Calculated properties

With vdW-DF-cx, we obtain for LaTa2Si2C (P4/mmm) (remark: doubtful: it includes the strain energy of another functional's geometry) a formation energy of -0.65 eV/atom.